Simulation summary

We ran r2SCAN+rVV10 with HSE06 band edges on the Y2O3(110)/BP(110) interface and found that its valence band step from the substrate to the film is -2.58 eV and its conduction band step from the substrate to the film is 1.15 eV. We ran r2SCAN meta-GGA on CaZn2P2 (space group P-3m1) and found that its E_form is -0.85 eV/atom. When R-3m KLaO2(10-11) on Pnnm CaCl2(100) is calculated with r2SCAN+rVV10 with HSE06 band edges, the valence band step from the substrate to the film is 1.22 eV and the conduction band step from the substrate to the film is -0.700 eV. When PdS2 on SnSe is calculated with r2SCAN+rVV10, the interlayer binding energy per unit area is 19.9 meV Å⁻², the interlayer spacing is 3.12 Å and the interface dipole barrier is 0.126 eV.